[AM05] monoclinic Pt4Cu3Al (space group C2/m), Co substituting for Pt (CoPt), 1 out of 16: DOS within ~0.4 eV of E_F = 0.547 states/eV per atom, spin polarization P close to the Fermi level = -22.58 %, net magnetic moment of the simulation cell (spin only) = 1.665 Bohr magnetons, largest local spin magnetic moment μ_spin = 1.570 Bohr magnetons